| crystal | symmetry | system | method | result | measured |
|---|---|---|---|---|---|
| alpha-Ga₂O₃ | - | temperature: 300, bands: hse06, carriers: electrons, doping: 19 | perturbation theory (r²SCAN) | electronic relative permittivity ε_el provided to AMSET 4.0 | - |
| Pb3Se2S | P63/mmc | - | r²SCAN+rVV10 | modulus of rigidity (G) 27 GPa; E-modulus 71 GPa | - |
| ZnInF3 | P63/mmc | - | DFT (r2SCAN) | atomic volume 14.4 Å^3/atom | - |
| F6 Li1 V1 | R-3 | - | DFT (r2SCAN) | crystal density 2.97 g cm⁻³; energy relative to the most stable decomposition products -60 meV/atom; E_coh per atom 4.49 eV per atom | - |
| N1 O5 Sc6(011) surface | Pmmm | - | DFT (r2SCAN) | specific surface energy 1.38 J/m² | - |
| OsO2 | Pbcn | - | DFT (r2SCAN) | formation enthalpy -1.01 eV per atom | OsO2 (tetragonal, P42/mnm): formation enthalpy = -294.6 kJ/mol, or -1.018 eV/atom (298 K) |
| Hg1 O4 Tl3 | Pm-3m | - | DFT (r2SCAN) | crystal density 11.62 g cm⁻³; E_coh per atom 2.71 eV per atom; total density of states (TDOS) at E_F 0.342 per eV per atom | - |
| Ru1 Sc2 Zn3 | R-3m | - | time-dependent r²SCAN | energy loss at the strongest EEL peak by time-dependent density functional theory 15.8 eV | - |
| Ge1 Te1 | Cmc2₁ | - | hybrid DFT (HSE06) | computed direct band gap 1.33 eV | - |
| ordered Sn₀.₅Ge₀.₅Te | R3m | - | r²SCAN's bands fitted to HSE06's (with spin-orbit coupling) | energy gap E_g of the band structure used, at the HSE06+SOC level 0.49 eV | - |
| C1 Re8 W1 | Pmn2₁ | - | DFT (r2SCAN) | reflectivity at 58.4 nm (TDDFT) 48.1 %; reflectivity at 30.4 nm (TDDFT) 0.28 %; TDDFT absorption depth at 58.4 nm 4.2 nm; TDDFT absorption depth at 30.4 nm 31.8 nm | - |
| Ba6 Li1 S6 Sc1 Te4 | P-3 | - | hybrid DFT (HSE06) | computed direct band gap 1.13 eV | - |
| In1 N1 S3 Zn3 | R3m | - | r²SCAN+rVV10 | modulus of rigidity (G) 38 GPa; E-modulus 101 GPa | - |
| MgCo2O4 | P4122 | - | DFT (r2SCAN) | formation enthalpy -1.76 eV per atom | - |
| In1 Li1 O2 | Pna2₁ | - | DFT (r2SCAN) | ε(0) 7.9 | - |
| Cl2 Gd2 O4 Te1 Y2 | I4/mmm | - | DFT (r2SCAN) | formation enthalpy -3.31 eV per atom | - |